DFT results

NaMgCuH$_4$ (#11) by HSE06 -> computed min. direct gap 3.99 eV, bandgap calculated with spin–orbit coupling (SOC) 3.62 eV
Al$_2$WO$_6$ (#162) by r²SCAN -> bulk modulus B$_0$ 270 GPa
Ba$_3$Au$_2$Bi$_2$ (#12) by r2SCAN+rVV10 -> real part of the dielectric function at 633 nm 7.6, dielectric loss factor ε″ at 633 nm wavelength 9.0
Ta3B4 (Immm) by r²SCAN -> elastic stiffness constant C$_{44}$ 262 GPa, elastic stiffness constant C$_{55}$ 210 GPa, elastic stiffness constant C$_{66}$ 266 GPa
Ba$_4$AgTi$_3$O$_{12}$ (#229) by r²SCAN -> bare Drude plasma energy 2.59 eV, lowest bulk plasmon energy 1.19 eV, width of the transparent window on the high-energy side of the plasmon 0.00 eV, total solar absorptance of an opaque surface 74 %, T$_{lum}$ (film thickness 10 nm) 86 %, average interband contribution to Im(ε) in the 800–2500 nm range 6.5
HfSiTe$_4$ (#36) by r2SCAN+rVV10 shifted to the HSE06 gap -> computed energy difference ΔE (absorption onset minus band gap) 0.45 eV, direct absorption onset at α = 10 μm⁻¹ 1.70 eV, coefficient of direct absorption for 589 nm light 17 per μm, maximum theoretical PV efficiency for a 0.5-micrometer-thick absorber (direct absorption only) 20.4 %
Cu$_2$AsTeSe$_2$ (#36) by r²SCAN -> product of resistivity and electron mean free path along the least favourable axis 39.8 ×10⁻¹⁶ Ω m²
Cr$_4$OF$_{11}$ (#3) by r2SCAN+U -> ∂E$_g$/∂p -8.6 meV/GPa, computed hydrostatic deformation potential of the gap (dE_g/dlnV) 0.39 eV, normalized volume derivative of the magnetic moment, (V/M)(dM/dV) 0.06, bulk modulus −V(∂P/∂V) 46.0 GPa